Simulation summary

DFT (r2SCAN) gives the (201) face of Ba3Ti3O8 in C2/m, no. 12 a surface energy σ of 0.9 J m-2.